Simulation summary

Crystal, System, Functional, Remark, Bader atomic charge q(W) in the electronic ground state [e], "Bader atomic charge q(W) in the core-hole final state, hole charge counted [e]", Highest minus lowest initial-state W 4f7/2 core-level shift (CLS) among like atoms [eV]
uncovered (110) face of tungsten, "surface W atom (bonded to 10 W, and to P of the adsorbate; level with the adsorbate-free surface's top heavy atom; one of 3 alike) beside reacted PCl3 (split into P (on W) and 3 × Cl (on W)), surface coverage 0.88 nm⁻²", r²SCAN on r²SCAN+rVV10 geometries, other products may be lower, 0.14, -0.47, 0.17